Computed values

With DFT (r2SCAN), we obtain for Sc3CdO in Pm-3m a bulk modulus B_0 of 105 GPa.
With r2SCAN+rVV10, we obtain for AlNOF4 in Pc a bulk modulus B_0 of 53 GPa.
Calculations on YRu2Ge2 in I4/mmm with DFT (r2SCAN) yield a bulk modulus B_0 of 147 GPa.
Calculations on ordered Cu10Ge1.5Si1.5 in R3m with DFT (r2SCAN) yield a bulk modulus B_0 of 147 GPa.
Calculations on KSbP2S6 in P21 with DFT (r2SCAN) yield a bulk modulus B_0 of 15 GPa.
With DFT (r2SCAN), we obtain for orthorhombic WP a bulk modulus B_0 of 230 GPa.
Calculations on HfTaCP in R3m with DFT (r2SCAN) yield a bulk modulus B_0 of 223 GPa.
Calculations on BiAuTe2 in R3m with DFT-PBEsol yield a bulk modulus B_0 of 48 GPa.
Calculations on AlB2-type BaGa2 with r2SCAN+rVV10 yield a bulk modulus B_0 of 43 GPa.
With DFT (r2SCAN), we obtain for Gd2FeOsB4 in P21/m a bulk modulus B_0 of 169 GPa.
Calculations on YNi4Zn8 in I4/mmm with DFT (r2SCAN) yield a bulk modulus B_0 of 126 GPa.
Calculations on LaCu3Ga4O12 in Im-3 with r2SCAN+U yield a bulk modulus B_0 of 214 GPa.